When the gas-phase proton-transfer reaction Si(OCH$_{3}$)$_{4}$ + HI → SiI(OCH$_{3}$)$_{3}$ + CH$_{3}$OH is calculated with transition-state theory with Eckart tunneling on ωB97M-V//ωB97X-D3(BJ) (remark: this method missed its lab check on rates), the log10 of the reaction probability per collision (100 °C, high-pressure limit) is -16.2, the log10 of the reaction probability per collision (200 °C, high-pressure limit) is -13.7, the log10 of the reaction probability per collision (300 °C, high-pressure limit) is -12.1 and the log10 of the reaction probability per collision (400 °C, high-pressure limit) is -10.9.